Computed values

With r²SCAN, we obtain for neutral H in an interstitial position in trigonal Ga₆PAs₂Sb₃ in #156 (36-atom cell) a largest host-atom relaxation distance of 0.480 Å.

With HSE06, we obtain for the (100) surface plane of orthorhombic iridium boride (IrB) in #62 (11.5 Å film) (remark: doubtful: it includes the strain energy of another functional's geometry) a surface energy γ of 1.1 J m-2.

Calculations on a 2D slab of monoclinic vanadium tin sulfide (VSnS₄) in #13 (1 layer) with rVV10 yield a max. atomic spin moment ms of 0.936 μB.

With AM05, we obtain for tetragonal calcium copper aluminum sulfide (CaCu₂AlS₄) in #121 an electronic DOS in a window of about ±0.4 eV centered on the Fermi energy of 0.366 states/eV per atom.